DFT results

We ran r²SCAN+rVV10//rev-vdW-DF2 on HBr_ads → Br_ads + H_ads on tetragonal-phase WSi2(112), Si-terminated (remark: not checked against measurements) and found that its reaction energy for separately adsorbed reactants and products is -2.10 eV. When gallium nitride (space group #186) (wurtzite structure, in shear on (11-22) along [-1-123], other stresses relaxed) is calculated with r2SCAN meta-GGA, the shear stress (true) at 21% applied shear strain is 20.0 GPa, the shear stress (true) at 24.5% applied shear strain is 21.0 GPa, the shear stress (true) at 28% applied shear strain is 21.2 GPa, the shear stress (true) at 29.8% applied shear strain is 20.9 GPa and the shear stress (true) at 31.5% applied shear strain is 20.3 GPa. When a Ga atom (bonded to 4 O; 3.79 Å from the defect) at an O vacancy (charge 0; the missing O was bonded to 1 In, 1 Ga and 1 Zn; nearest metals Zn at 1.7 Å, Ga at 1.7 Å, In at 2.5 Å, Ga at 2.6 Å and In at 2.9 Å) in amorphous InGaZnO4 is calculated with HSE06 on r²SCAN geometries (remark: such values missed their lab check; a learned potential made the glass; includes a lasting rearrangement of the glass), the ⁷¹Ga quadrupole coupling constant (C_Q) is 32.9 MHz. When SiIOC(CH3)(CHC(CH3)(O)) adsorbed on Ru/Si-terminated CsCl-type RuSi(110) is calculated with RPBE//rev-vdW-DF2 (remark: the same calculation in rev-vdW-DF2 missed its lab check), the formation energy with gas-phase CH4, H2O, SiH4, HI and H2 molecules as reference is 5.39 eV. We ran RPBE//rev-vdW-DF2 on the reaction Si(CH3)(OC(CH3)(CHC(CH3)(O)))* → acac* + SiCH3* on Ru(0001) (acac: acetylacetonate) and found that its activation energy (Ea) relative to the adsorbed reactant state is 0.45 eV. When PO adsorbed on the Ni/Si-terminated NiSi(111) surface is calculated with RPBE//rev-vdW-DF2 (remark: the same calculation in rev-vdW-DF2 missed its lab check), the formation energy w.r.t. H2O(g) + PH3(g) + H2(g) is -1.09 eV. When gaseous As(tBu)Cl2 (name: (tert-butyl)dichloroarsine) is calculated with r²SCAN-D4//ωB97X-D3(BJ) (remark: not checked against measurements), the IP_ad is 8.53 eV, the electron affinity E(optimized neutral) − E(optimized anion) is 1.37 eV and the anion vertical detachment energy is 2.95 eV. We ran rev-vdW-DF2//r²SCAN+rVV10 on the removal of one surface atom as SiCl(g) on initially bare Si(100), with buckled dimers (p(2×2)), after adsorbing 1.7 HCl per nm² (1.18 nm² cell) (remark: not checked against measurements; an upper bound) and found that its ΔE_removal at the most favorable site found, with any ligands drawn from the surface is 5.57 eV.